DFT results

compound; symmetry; case; theory; DOS near E_F (about ±0.2 eV) [states/eV per atom]
Y2AlSnSi2; C2/m, No. 12; (010)-oriented surface, film thickness 8.3 Å; WC; 0.437
HfWO4; P4/mmm; (101) surface, 5.8 Å film; GGA-PBE; 0.680
ZrNi4As2; P42/mnm, No. 136; (001)-oriented surface, film thickness 5.6 Å; GGA-PBEsol; 0.871
CuSn4; Ccce, No. 68; (110)-oriented surface, film thickness 8.5 Å; GGA-PBE; 0.433